Simulation summary

formula	system	theory	remark	result
a-SiO2 (normal density, bond-switching model)	reaction Si-O + HBr → Si-Br + H-O of one molecule with one Si-O bond, at one 1.62 Å bond picked for a low transition state, with the attacked Si bonded to 4 O, and the leaving O to 2 Si at an angle of 122° to the bond	r²SCAN+rVV10	the glass is a bond-switching model	zero-point correction to the energy of the molecule beside the bond before it reacts (relative to the free gas and the empty glass) 0.05 eV
hydrogenated silicon-rich silicon nitride (SRN, a-SiN:H, H atomic fraction 13%) represented by Si52N56H16	reaction Si-H + HBr → Si-Br + H2 of one molecule with one Si-H bond, at one 1.48 Å bond picked for a low transition state, with the attacked Si bonded to 1 H and 3 N, and the leaving H to 1 Si	r²SCAN+rVV10	the glass is a bond-switching model	zero-point correction to the energy of the molecule beside the bond before it reacts (relative to the free gas and the empty glass) 0.05 eV; zero-point correction to the transition-state energy (relative to the free gas and the empty glass) 0.03 eV; zero-point correction to the reaction energy (from the free gas and the empty glass, with the by-product removed to the gas) -0.10 eV